First-principles data

Calculations on interstitial O in a stack of monoclinic HfO₂(001) sandwiched between Ti₃AlC(001) electrodes (at a distance of 4.7 Å from the surface atomic plane of the electrode at interface 1, within monoclinic HfO₂, areal concentration 7.5×10¹³ cm⁻²) with HSE06 (remark: one site in one model; the defect moves or rebonds away from this site; run without spin) yield a number of electrons donated to the metal gate by the defect, Bader partitioning of -0.84, a distance from the O atom to its nearest bonded neighbour, Hf of 2.090 Å and a Bader charge of the O atom of -1.40 e.
With LAK, we obtain for C interstitial in a TiN(001)/monoclinic HfO₂(010)/TiN(001) stack containing 7.5 additional O per nm² (at interface 1, 0.7 Å away from the last atomic plane of the electrode, 9.4×10¹³ cm⁻²) (remark: one site in one model) a number of electrons donated to the metal gate by the defect, Bader partitioning of 0.78 and a Bader charge of the C atom of 0.96 e.